Calculated properties

compound & system & theory & remark & q_IAO(Hf) in the ground state [e] \\
\hline
amorphous SiO2 capped with amorphous HfO2 & Hf atom (bonded to 5 O at 1.93 to 2.13 Å; 2.0 Å from the defect's centre; 1.3 Å into the amorphous HfO2 from the interface) at an O vacancy (charge +2; 0.3 Å into the amorphous HfO2 from the interface) in a stack & HSE & one small model of the interface; includes a wider rearrangement of the stack; atoms move off their sites & 1.58 \\
amorphous Al2O3 capped with amorphous HfO2 & Hf atom (bonded to 6 O at 1.99 to 2.25 Å; 5.1 Å into the amorphous HfO2 from the interface) in a stack & HSE & one small model of the interface & 1.54 \\